Computed values

Compound, Symmetry, System, Theory, Remark, net magnetic moment μ [μ_B/atom]
B2 iron monoaluminide, -, -, MS2, -, 0.3
Co2 Mo2 Ni1, "I4/mmm, no. 139", -, DFT-LDA, -, 0.5
FeSiO3, C2/c, -, DFT (PBE), -, 0.8
TiIn3O6, R3, -, DFT (PBE), -, 0.0
Fe9 Mn1 N3 Ti2, "P-3m1, no. 164", -, DFT (PBEsol), doubtful, 0.5
Au1 Cu2 Ti1(110) slab, "P4/mmm, no. 123", film 8.9 angstroms in thickness, BLYP, -, 0.1
FeSb2 (iron diantimonide), -, "(001)-cut slab, ~8 Å thick, outermost Fe replaced by Cr", AM05, -, 0.7
As1 Br1 V1, "P3m1, no. 156", -, PBE+D3(BJ), -, 0.2
Fe6 Ge4 Li1(0001) slab, "R-3m, no. 166", film 19.1 angstroms in thickness, DFT-LDA, -, 0.9
D022 VPd3, I4/mmm, -, WC, -, 0.2
L11 NiCu(11-20) slab, -, film 3.7 angstroms in thickness, BLYP, -, 0.2
S2 Se4 Sn2 V1, "C2/m, no. 12", "ultrathin sheet, N = 2 layers", MS2, "doubtful: the cells may differ in a second way, such as a distortion that only some of them made, so their differences needn't come from the stated change", 0.1
Co1 Ni1(10-10) slab, "R-3m, no. 166", film 4.2 angstroms in thickness, DFT (PBEsol), -, 1.2
NiPt, P-6m2, "(11-20) surface, 9.4 Å film", r2SCAN meta-GGA, -, 0.6
Fe1 Mn1 Ni1 Pd1(110) slab, "Pmm2, no. 25", film 6.4 angstroms in thickness, DFT-LDA, -, 1.9
Hf1 N3 Ti1 V1(010) slab, "Imm2, no. 44", film 6.5 angstroms in thickness, DFT (PBE), doubtful, 0.0
Ir1 V1, -, "(110)-cut slab, ~8 Å thick, outermost Ir replaced by Pt", r2SCAN meta-GGA, doubtful, 0.3
Fe (elemental iron), -, "(001)-cut slab, ~9 Å thick, outermost Fe replaced by Co", DFT (PBE), -, 2.3
Ni1 Pd1(11-20) slab, "R-3m, no. 166", film 9.4 angstroms in thickness, DFT (PBE), -, 0.5
Hf1 Nb1 O8 Ti2, "P422, no. 89", -, AM05, -, 0.1
Fe2CoNi, P4/mmm, -, DFT (PBEsol), -, 2.0
Ni4 Pd1(10-11) slab, "R-3m, no. 166", film 8.9 angstroms in thickness, r2SCAN meta-GGA, -, 0.7
Pd2 Rh1, -, "(0001)-cut slab, approximately 14 Å thick, {111} in cubic notation, with nickel replacing the outermost palladium", r2SCAN+rVV10, -, 0.9
Au1 Ni1, "R-3m, no. 166", -, DFT (PBE), -, 0.2
Co1 Fe1 Ni1 Pt1(110) slab, "P4mm, no. 99", film 7.3 angstroms in thickness, DFT (PBE), -, 1.5
Co1 Mn2 Pd1, "P4/mmm, no. 123", -, DFT (PBEsol), -, 2.2
Ni12 Pd1 Pt2, "C2/m, no. 12", -, DFT (PBE), -, 0.6
Cl2 F2 Mn1 Zn1, "Cmmm, no. 65", -, DFT (PBEsol), -, 0.8
Co2 Fe1, -, "(0001)-cut slab, approximately 12 Å thick, {111} in cubic notation, with manganese replacing the outermost cobalt", DFT (PBE), doubtful, 0.7
S6 Sn1 Ta1 V1, "P312, no. 149", -, PBE+D3(BJ), -, 0.1
O3-type NaRuO2, -, -, DFT (PBE), -, 0.2
Ba1 O6 Sb1 Sr1 V1, "F-43m, no. 216", -, PBE+U, -, 0.2